Q: What does DD-RSH-CAM give for a neutral V<sub>Sb</sub> center in trigonal GaBPSb (space group P3m1) (36-atom host supercell) (remark: doubtful)?
A: The computed widest DOS gap near the Fermi level E<sub>F</sub> is 0.539 eV and the computed electronic gap between occupied and empty levels is 0.539 eV.

Task: estimate the DD-r²SCANH result for monoclinic YSc<sub>2</sub>In<sub>3</sub>Se<sub>6</sub> (space group C2/m).
Answer: computed widest DOS gap near the Fermi level E<sub>F</sub> 1.010 eV and computed electronic gap between occupied and empty levels 1.010 eV

Task: estimate the r²SCAN+rVV10 result for tetragonal GaAlAsSb (space group P-4m2).
Answer: computed widest DOS gap near the Fermi level E<sub>F</sub> 0.834 eV and computed electronic gap between occupied and empty levels 0.834 eV

Q: What does DD-RSH-CAM give for a neutral Au<sub>Sc</sub> center (6-fold site) in triclinic Sc<sub>3</sub>AuO<sub>6</sub> (space group P-1) (30-atom host supercell)?
A: The computed widest DOS gap near the Fermi level E<sub>F</sub> is 3.735 eV and the computed electronic gap between occupied and empty levels is 3.735 eV.

Task: estimate the HSE06 result for tetragonal Sr<sub>2</sub>ScO<sub>3</sub>Cl (space group P4/nmm).
Answer: computed widest DOS gap near the Fermi level E<sub>F</sub> 5.468 eV and computed electronic gap between occupied and empty levels 5.468 eV

Q: What does GW (G0W0 from r²SCAN) give for a neutral V<sub>Se</sub> center (site 3 of 5) in trigonal Cd<sub>3</sub>Zn<sub>3</sub>SSe<sub>5</sub> (space group P3m1) (36-atom host supercell) (remark: doubtful)?
A: The computed widest DOS gap near the Fermi level E<sub>F</sub> is 1.933 eV.

Q: What does r²SCAN give for a neutral Na<sub>Li</sub> center in trigonal NaLiBe<sub>2</sub>P<sub>2</sub> (space group P-3m1) (54-atom host supercell)?
A: The computed widest DOS gap near the Fermi level E<sub>F</sub> is 1.878 eV and the computed electronic gap between occupied and empty levels is 1.878 eV.

Q: What does r²SCAN+rVV10 give for a neutral Cu<sub>i</sub> center in triclinic GaPO<sub>2</sub>S<sub>2</sub> (space group P1) (36-atom host supercell)?
A: The computed widest DOS gap near the Fermi level E<sub>F</sub> is 0.973 eV and the computed electronic gap between occupied and empty levels is 0.568 eV.